Computed values

At the harmonic transition-state theory on rev-vdW-DF2 level, the reaction HCHO* → HCO* + H* on Al/Ru-terminated RuAl(110) (remark: this method missed its lab check on barriers) shows a log10 of the backward rate constant in s⁻¹ (300 °C, per site at unit coverages) of 7.4 and a log10 of the reaction probability per collision from the gas (300 °C) of 0.0.
According to HSE06-D3(BJ)//r2SCAN+rVV10, the etch step (*Si)2(*SiH)Ge(OH) + H2O(g) + H2O(g) → (*Si)2Ge(OH)2 + *SiH2 + H2O(g) (H2O breaking the Ge-Si dimer bond, with a second H2O as the proton's relay) on H-terminated Si₀.₅Ge₀.₅(100)-(2×1) with one H per dimer atom (at the Ge atom initially bonded to one O (1.81 Å) and three Si (2.40, 2.41, 2.46 Å), 2.46 Å bond cleaved, 1.22 nm² surface cell) (remark: not checked against measurements; one random arrangement of the alloy) has a co-adsorption energy of both molecules before reaction (negative if bound) of -0.90 eV, a reaction energy (from the separated reactants to the separated products) of -0.22 eV, a reaction energy (from the separated reactants to the adsorbed products, before desorption) of -0.52 eV and a desorption energy of the gaseous product of 0.30 eV.
According to rev-vdW-DF2, the band of the antisymmetric C-H stretch of CH3 bonded to Si (6 modes per cell) at the reacting site after the step SiMe3(NMe2) → SiMe3* + NMe2* on bare p(2x2) Ge(100) slab with buckled Ge–Ge dimers (1.3 nm² supercell) (remark: not checked against measurements; the product may have lower forms) has an infrared intensity (per cell, field normal to the surface) of 12 km/mol.
At the r2SCAN meta-GGA level, an unsaturated bond on a Si atom bonded to three other Si atoms, close to the interface of HfSiO₄ on Si(001) (0.5 Å into the Si from interface 2, the lower (001) face of Si against HfSiO4, total charge 0, reaction: Si-H + H′2 → Si-H′ + HH′) (remark: one path at one site in one model; only H's modes are counted; the same calculation in HSE06 missed its lab check) shows a zero-point correction to the forward barrier (with hydrogen) of -0.039 eV, a zero-point correction to the forward barrier (with deuterium) of -0.028 eV, a zero-point correction to the reverse barrier (with hydrogen) of -0.031 eV, a zero-point correction to the reverse barrier (with deuterium) of -0.022 eV, a zero-point correction to the reaction energy (with hydrogen) of -0.008 eV and a zero-point correction to the reaction energy (with deuterium) of -0.006 eV.